Calculated properties

GGA-PBEsol predicts that an Ag2InGaSe2Te2(100) slab (C2, monoclinic) (9.3 Å thick layer) (remark: doubtful: the cells may differ in a second way, such as a distortion that only some of them made, so their differences needn't come from the stated change) has a conduction band minimum below the vacuum level of 3.98 eV.
r2SCAN+rVV10 gives a CdZn2Se2Te(11-20) slab (P3m1, trigonal) (4.2 Å thick layer) a conduction band minimum below the vacuum level of 3.28 eV.
r²SCAN predicts that the (010) surface of WVO4 (Pbcn) (11.0 Å film) (remark: not the ground state) has a conduction band minimum below the vacuum level of 4.88 eV.
r²SCAN predicts that a Hg3ZnTe4(11-20) slab (R3m, rhombohedral) (11.3 Å thick layer) has a conduction band minimum below the vacuum level of 4.27 eV.
r2SCAN+D3(BJ) predicts that a 2D form of HfZrS3Se (C2/m, monoclinic) (1L nanosheet) has a conduction band minimum below the vacuum level of 5.23 eV.
HSE gives a NaLuO2(10-10) slab (R-3m, rhombohedral) (9.5 Å thick layer) a conduction band minimum below the vacuum level of 2.08 eV.
HSE gives a (001)-oriented surface of potassium dioxodithiomolybdate (K2MoO2S2) (C2/c, monoclinic) (8.2 Å thick layer) a conduction band minimum below the vacuum level of 3.03 eV.
GGA-PBEsol predicts that a MgPbSe2(11-20) slab (R3m, rhombohedral) (8.0 Å thick layer) has a conduction band minimum below the vacuum level of 3.17 eV.
r²SCAN gives the (100) surface of RbKCaH4 (I4mm) (8.8 Å film) a conduction band minimum below the vacuum level of 0.53 eV.
HSEsol predicts that a (001)-oriented surface of dicesium plutonyl tetrachloride (Cs2PuO2Cl4) (C2/m, monoclinic) (11.8 Å thick layer) has a conduction band minimum below the vacuum level of 4.79 eV.
HLE16 predicts that an In2GaAlSe6(110) slab (C2/c, monoclinic) (8.7 Å thick layer) has a conduction band minimum below the vacuum level of 5.38 eV.
SCAN+rVV10 gives a Pb2HgS3(100) slab (C2/m, monoclinic) (18.0 Å thick layer) a conduction band minimum below the vacuum level of 3.96 eV.
GGA-PBEsol predicts that the (100) surface of MgSnN2 (Pna21) (8.9 Å film) has a conduction band minimum below the vacuum level of 4.49 eV.
GGA-PBEsol gives a Ba2Pt3(110) slab (Cmce, orthorhombic) (4.9 Å thick layer) a conduction band minimum below the vacuum level of 2.84 eV.
r²SCAN gives a (11-20)-cut slab of SrBiO3 (thickness ≈ 12 Å, indices referred to the ordered cell, Se substituted for the outermost O) a conduction band minimum below the vacuum level of 5.21 eV.
HSE predicts that the (11-20) surface of Mg2SeTe (R3m) (15.3 Å film) has a conduction band minimum below the vacuum level of 3.22 eV.
HSEsol predicts that the (010) surface of Y4N2Te3 (C2/m) (6.1 Å film) has a conduction band minimum below the vacuum level of 3.07 eV.
rVV10 predicts that a 2D form of ScSbSe3 (R3m, rhombohedral) (1L nanosheet) (remark: doubtful) has a conduction band minimum below the vacuum level of 5.27 eV.
optB86b-vdW gives the (001) surface of RhBiSe (P213) (12.6 Å film) a conduction band minimum below the vacuum level of 4.65 eV.
GGA-PBEsol gives a Ca4InSb(101) slab (P4/mmm, tetragonal) (17.2 Å thick layer) a conduction band minimum below the vacuum level of 1.11 eV.
HSE gives a CuBiS2(11-20) slab (R-3m, rhombohedral) (6.3 Å thick layer) a conduction band minimum below the vacuum level of 4.27 eV.
r²SCAN gives an YCuOSe(100) slab (P4/nmm, tetragonal) (3.8 Å thick layer) a conduction band minimum below the vacuum level of 2.87 eV.
HISS gives a Zr2TiGeO8(010) slab (Imm2, orthorhombic) (9.9 Å thick layer) a conduction band minimum below the vacuum level of 4.63 eV.
TASK predicts that a CaAgSb(010) slab (Pnma, orthorhombic) (9.1 Å thick layer) has a conduction band minimum below the vacuum level of 2.41 eV.
GGA-PBEsol gives a Ga3NPAs(100) slab (Imm2, orthorhombic) (5.5 Å thick layer) a conduction band minimum below the vacuum level of 4.72 eV.
r2SCAN+rVV10 predicts that a MoGaO3(010) slab (C2/c, monoclinic) (9.1 Å thick layer) (remark: not the ground state; doubtful: the run may have ended in a false, metastable or unconverged electronic or spin state) has a conduction band minimum below the vacuum level of 4.83 eV.
BLYP+D3 gives a Sr2HgAsSb(010) slab (Cmc2_1, orthorhombic) (16.7 Å thick layer) a conduction band minimum below the vacuum level of 1.56 eV.
r²SCAN predicts that O_F (site 6 of 6) in a sheet of CuV2F12 (O doping level: 8.33%) (remark: doubtful) has a conduction band minimum below the vacuum level of 7.68 eV.
GGA-PBEsol predicts that the (001) surface of LaTiO3 (C2/m) (5.8 Å film) has a conduction band minimum below the vacuum level of 2.53 eV.
GGA-PBEsol gives the (10-10) surface of Pb2CdSe3 (P-3m1) (10.9 Å film) a conduction band minimum below the vacuum level of 4.19 eV.
SG4 gives a (010)-oriented surface of barium calcium tungsten oxide (Ba2CaWO6) (C2/m, monoclinic) (8.8 Å thick layer) a conduction band minimum below the vacuum level of 2.64 eV.
HSE gives a sheet of GeSb2Te4 (Pbam) (1 layer) a conduction band minimum below the vacuum level of 3.68 eV.